Computed values

Compound  Space group  System  Theory  Remark  Result
AlH2Cp adsorbed on Al-terminated Ni2Al3(10-11)  -  -  rev-vdW-DF2  this method missed its lab check on binding energies; an adsorbate's ring lies on the surface, and has nearly left its metal  harmonic free energy of adsorption at 10 Pa (200 °C) -0.87 eV; harmonic free energy of adsorption at 10 Pa (300 °C) -0.54 eV; harmonic free energy of adsorption at 10 Pa (400 °C) -0.22 eV
amorphous Ga-Zn oxide (Ga:Zn = 1:2)  -  O atom (bonded to 2 Ga and 1 Zn at 1.84 to 1.94 Å), defect-free, quenched sample 7  HSE06 on r2SCAN geometries  such values missed their lab check; a learned potential made the glass  quadrupole coupling C_Q of ¹⁷O 5.33 MHz
Si3H8* + Cl* → SiH3SiH2SiH2* + HCl* on Co/Si-terminated CoSi(100) with 8.5 Cl·nm⁻² preadsorbed  -  A = 1.17 nm²  harmonic transition-state theory on rev-vdW-DF2  this method missed its lab check on clean surfaces' barriers; the surface itself rearranges; the layer rearranges into a higher form than its reference, and a lower one may exist; the barrier may be too high, as the path starts above the reactants' lowest state  log10 of the backward rate constant in s⁻¹ (300 °C, per site at unit coverages) -3.3
monoclinic zirconium(IV) oxide  P21/c, #14  (Si_Zr–Ti_Zr) defect complex, charge -1, spin 1/2, about C1 symmetry, nucleus: Zr with 7 O at 2.07 to 2.25 Å, 3.37 Å from the atom with the most spin  DFT-HSE06  hardly checked against measurements for such a metal; the isotropic part is numerically unsure by about 3 MHz; the isotropic part lacks core polarization  isotropic ⁹¹Zr hyperfine coupling a -3.36 MHz
uncovered β-Ga2O3 (010) surface  -  ordered monolayer of C6H6O (R-OH → RO* + H*, R = phenyl, H* on a surface anion)  BEEF-vdW on rev-vdW-DF2 geometries  not checked against measurements; the uncoated surface has a lower, rebuilt form; a small difference, which magnifies errors; at one density or more, includes a rearrangement of the surface  reaction energy per added molecule (on going from 1.46 to 2.91 per nm², negative if favourable) -1.1 eV
pseudomorphic Al0.25Ga0.75N on GaN(0001)  -  Al atom (bonded to 3 N at 1.86 Å; 2.1 Å from the defect's centre; 4.0 Å into the Al0.25Ga0.75N from the interface at the Ga face (0001) of GaN) at an N vacancy (charge +1; 6.1 Å into the Al0.25Ga0.75N from the interface at the Ga face (0001) of GaN) in a stack  DFT-HSE06  one small model of the interface; the alloy is an ordered stand-in  intrinsic-atomic-orbital (IAO) charge of Al (ground state) 1.00 e
baddeleyite-type hafnium(IV) oxide  -  (Ti_Hf–Li_i) defect complex, charge 0, spin 1/2, about C1 symmetry, nucleus: O with 1 Ti at 2.02 Å and 2 Hf at 2.03 Å, 2.02 Å from the atom with the most spin  PBEsol on HSE06 geometries  -  isotropic ¹⁷O hyperfine coupling a 2.81 MHz; axial ¹⁷O hyperfine coupling b (A∥ = a + 2b) -1.90 MHz; quadrupole coupling eQVzz/h of ¹⁷O 0.71 MHz; net spin on the atom (in its Voronoi cell) 0.013 electrons
Si(100)-(2×1), with one I on each dimer atom  -  etch step (*Si)2(*SiI)SiI → the surface without it + SiI2(g) (SiI2 leaving, with its neighbour's I), 1.18 nm² cell  RPBE//r2SCAN+rVV10  r2SCAN+rVV10 missed its lab check on desorption; a ligand bridges two atoms, which the equation doesn't show; for the first to leave a perfect terrace; includes the strain of a crowded layer; the product is barely a minimum  desorption energy of the gaseous product -0.18 eV